DFT results

crystal & system & theory & remark & passivation reaction energy (negative if exothermic) exchanging atoms with hcp Mg and hcp Hf (Fermi level at mid-gap of amorphous In2O3) [eV] \\
\hline
O vacancy with Mg in place of Hf beside it near the interface of amorphous HfO2 on amorphous In2O3 & 0.0 Å into the amorphous HfO2 from interface 1 & HISS & one site in one model; a lower structure may be missing; a hybrid's energy for a metal is a doubtful reference; not checked against measurements & 5.86 \\